Simulation summary

DFT (r2SCAN) gives As substituting for Ge in Hf3Zr2Ge3 in P63/mcm (1 in 12) a substitution energy E_sub of -0.5 eV.